[r2SCAN+rVV10] Ca2ZrSe4 [Pbam]: electron effective mass = 0.69 m₀
[r²SCAN] ZnP2O6 [Cc]: electron effective mass = 0.52 m₀